According to PET-MAD scaled to r2SCAN+rVV10, in a cluster expansion on structures that the potential relaxed and DFT didn't, chalcopyrite CdSiAs₂ has a disordering temperature of 3292 K, a temperature of full disorder by a learned potential's cluster expansion, scaled to DFT of 3347 K, a share of antisites at 1000 K by a learned potential's cluster expansion, scaled to DFT of 0.0 % and an ordering energy by a learned potential's cluster expansion, scaled to DFT of 129 meV per atom.